CaPtAs2O8 in C2/m, +2% biaxial strain in the (001) plane, other dimensions held
functional: r2SCAN+SOC
energy relative to the unstrained cell: 6.045 meV/atom
mean in-plane stress, positive in tension: 3.617 GPa

Ca2SnSe2S in Imm2
functional: DFT (r2SCAN)
volume: 25.8 Å³ per atom

Hf1 Mg1 Pt2 in Fm-3m
functional: DFT (PBEsol)
density of states within about 0.2 eV of the Fermi level: 0.468 states/eV per atom
mean Fermi velocity: 7.913 10⁵ m/s
shear modulus (Hill average): 43.54 GPa
Young's modulus (Hill average): 120.5 GPa
elastic constant C11: 199.1 GPa
elastic constant C12: 160.6 GPa

Ga2 S1 Se1 Te1 in Cc
functional: LAK
remark: doubtful: it includes the strain energy of another functional's geometry
formation energy: -0.65 eV per atom

Ti3Sn in Pm-3m, -0.8% biaxial strain in the (001) plane
functional: DFT (PBEsol)
density of states within about 0.2 eV of the Fermi level: 1.457 states/eV per atom
mean Fermi velocity: 2.015 10⁵ m/s
energy relative to the unstrained cell: 0.327 meV/atom
mean in-plane stress, positive in tension: -0.312 GPa

SrAgZnAl2 in Imm2
functional: DFT (PBEsol)
density of states within about 0.2 eV of the Fermi level: 0.493 states/eV per atom
shear modulus (Hill average): 27.18 GPa
Young's modulus (Hill average): 71.01 GPa
Drude plasma energy (mean over directions): 5.699 eV
resistivity times mean free path, ρλ (mean over directions): 11.77 10⁻¹⁶ Ω m²
Poisson's ratio (Hill average): 0.306

Ag3 I4 Li1 in I-42m, biaxially strained by +1% in the (001) plane
functional: DFT (r2SCAN)
remark: without LO-TO splitting
highest zone-center phonon frequency: 267 cm⁻¹

ZrP2O6F2 in P-3m1
functional: r2SCAN+D3(BJ)
lowest optical phonon at the zone centre (negative if imaginary): 24.48 cm⁻¹

Al3 Mo1 Y2 in R-3m, with the lattice vectors of Sc2MoAl3
functional: DFT (r2SCAN)
mean distance to the nearest neighbour: 2.817 Å
mean distance from the Y site to its 16 nearest neighbours: 3.171 Å

InGaAl2O6 in R3m
functional: N12
remark: doubtful: it includes the strain energy of another functional's geometry
formation energy: -2.27 eV per atom

Ag2 Au1 In1 in P4/mmm
functional: WC
density of states within about 0.2 eV of the Fermi level: 0.272 states/eV per atom

Al1 B4 N5 in I-4m2
functional: PET-MAD-S 1.6 (machine-learned potential)
lowest optical phonon at the zone centre (negative if imaginary): 263.3 cm⁻¹
mean lattice thermal conductivity at 300 K: 272.7 W/(m K)
lattice thermal conductivity across the c axis at 300 K: 336.2 W/(m K)
mean lattice thermal conductivity at 300 K with a single isotope of each element: 321.8 W/(m K)

ZnIn2O4 (zinc indate) in Cmcm
functional: DFT (r2SCAN)
formation energy: -1.62 eV per atom

Au2 S3 Se1 Sn1 Zn1 in P1
functional: DFT (r2SCAN)
density: 6.553 g/cm³
mean distance to the nearest neighbour: 2.359 Å
lattice constant a: 5.900 Å
lattice constant b: 6.030 Å
lattice constant c: 6.790 Å
mean distance from the Au site to its 4 nearest neighbours: 2.680 Å

In1 Ti5 in P4/mmm
functional: DFT (LDA)
formation energy: -0.07 eV per atom

RbMg4Sb3 in P4/mmm, at 2 GPa
functional: LC-ωPBE+SOC
remark: without LO-TO splitting
highest zone-center phonon frequency: 306 cm⁻¹